* ZrTaNb3 (No. 63): r2SCAN resistivity times mean free path along worst axis 9.45 ×10⁻¹⁶ Ω m²
* Ti4Zn3 (P6/mmm): r2SCAN resistivity times mean free path along worst axis 13.3 ×10⁻¹⁶ Ω m², spin polarisation of current -4 %
* V3Ga (P4/mmm): r2SCAN resistivity times mean free path along worst axis 26.2 ×10⁻¹⁶ Ω m²
* Y2CoNiZn (Imm2): r2SCAN resistivity times mean free path along worst axis 29.0 ×10⁻¹⁶ Ω m²
* Zr6FeIn2 (No. 189): r2SCAN resistivity times mean free path along worst axis 66.7 ×10⁻¹⁶ Ω m²
* SrFe2Al10 (Cmcm): r2SCAN resistivity times mean free path along worst axis 56.2 ×10⁻¹⁶ Ω m²
* Ba3Ga2 (No. 15): r2SCAN resistivity times mean free path along worst axis 73.6 ×10⁻¹⁶ Ω m²
* ZrCuGa (No. 194): r2SCAN resistivity times mean free path along worst axis 33.3 ×10⁻¹⁶ Ω m²
* LaCu2In2 (I4/mmm): r2SCAN resistivity times mean free path along worst axis 18.1 ×10⁻¹⁶ Ω m²
* ScNi2Sn3 (No. 139): r2SCAN resistivity times mean free path along worst axis 28.4 ×10⁻¹⁶ Ω m²
* Ba2La3Te6 (No. 12): r2SCAN+rVV10 resistivity times mean free path along worst axis 55.5 ×10⁻¹⁶ Ω m²
* Sr2Pt6Ge3 (No. 189): r2SCAN resistivity times mean free path along worst axis 25.9 ×10⁻¹⁶ Ω m²
* ScHf2Fe4Si4 (No. 12): r2SCAN resistivity times mean free path along worst axis 110 ×10⁻¹⁶ Ω m²
* CaLa3Pt3 (No. 148): r2SCAN resistivity times mean free path along worst axis 37.4 ×10⁻¹⁶ Ω m²
* WMnPd14 (No. 123): r2SCAN resistivity times mean free path along worst axis 14.4 ×10⁻¹⁶ Ω m², spin polarisation of current 0.0 %
* MnTi4S8 (No. 12): r2SCAN resistivity times mean free path along worst axis 135 ×10⁻¹⁶ Ω m², spin polarisation of current -7 %
* Fe8Ir (No. 139): r2SCAN resistivity times mean free path along worst axis 11.6 ×10⁻¹⁶ Ω m², spin polarisation of current 44 %
* TiTa5Nb6 (Immm): r2SCAN resistivity times mean free path along worst axis 6.40 ×10⁻¹⁶ Ω m², spin polarisation of current 4 %
* LaCu2Al4Si (No. 25): r2SCAN resistivity times mean free path along worst axis 79.7 ×10⁻¹⁶ Ω m²
* V8Sn (I4/mmm): r2SCAN resistivity times mean free path along worst axis 27.1 ×10⁻¹⁶ Ω m²
* Rh3Ga4 (R-3m): r2SCAN resistivity times mean free path along worst axis 21.9 ×10⁻¹⁶ Ω m²
* Zr3Mo (Imm2): r2SCAN resistivity times mean free path along worst axis 19.1 ×10⁻¹⁶ Ω m²
* CoCu (No. 166): r2SCAN resistivity times mean free path along worst axis 12.4 ×10⁻¹⁶ Ω m², spin polarisation of current 63 %
* Hf6RuBi2 (No. 189): r2SCAN resistivity times mean free path along worst axis 57.8 ×10⁻¹⁶ Ω m²
* Zr2PdIn (P4/mmm): r2SCAN resistivity times mean free path along worst axis 13.9 ×10⁻¹⁶ Ω m²
* RhIr2Cu (No. 12): r2SCAN resistivity times mean free path along worst axis 18.2 ×10⁻¹⁶ Ω m²
* Zn7Al (No. 187): r2SCAN resistivity times mean free path along worst axis 13.4 ×10⁻¹⁶ Ω m²
* Mg3RhZn8 (R3m): r2SCAN resistivity times mean free path along worst axis 26.1 ×10⁻¹⁶ Ω m²
* Cu3MnSe2S2 (No. 5): r2SCAN resistivity times mean free path along worst axis 18.7 ×10⁻¹⁶ Ω m², spin polarisation of current 99 %
* HfTi2Pd9 (No. 123): r2SCAN resistivity times mean free path along worst axis 71.0 ×10⁻¹⁶ Ω m², spin polarisation of current 13 %
* Co5ZnGe3 (No. 193): r2SCAN resistivity times mean free path along worst axis 28.0 ×10⁻¹⁶ Ω m², spin polarisation of current 72 %
* FeNi5Al6 (Cmmm): r2SCAN resistivity times mean free path along worst axis 10.7 ×10⁻¹⁶ Ω m², spin polarisation of current 43 %